According to r2SCAN+D4, hexagonal Sb2Te in P-3m1 has a mean imaginary relative permittivity ε″ due to interband transitions in the 800–2500 nm range of 43.4.

At the DFT (r2SCAN) level, Hf5CrSb2 in I4/mcm shows a mean imaginary relative permittivity ε″ due to interband transitions in the 800–2500 nm range of 35.9, a volume-normalized absorption cross-section of a small spherical particle in water, averaged over λ = 700–1350 nm of 5.033 μm² per μm³ and a volume-normalized absorption cross-section of a small spherical particle in water, averaged over λ = 400–700 nm of 14.2 μm² per μm³.

At the DFT (r2SCAN) level, Zr6FeTe2 in P-62m shows a mean imaginary relative permittivity ε″ due to interband transitions in the 800–2500 nm range of 38.9, a volume-normalized absorption cross-section of a small spherical particle in water, averaged over λ = 700–1350 nm of 4.5 μm² per μm³ and a volume-normalized absorption cross-section of a small spherical particle in water, averaged over λ = 400–700 nm of 13.9 μm² per μm³.

According to DFT (r2SCAN), Ti6Re5Sn in Immm has a mean imaginary relative permittivity ε″ due to interband transitions in the 800–2500 nm range of 40.0, a volume-normalized absorption cross-section of a small spherical particle in water, averaged over λ = 700–1350 nm of 4.1 μm² per μm³ and a volume-normalized absorption cross-section of a small spherical particle in water, averaged over λ = 400–700 nm of 8.8 μm² per μm³.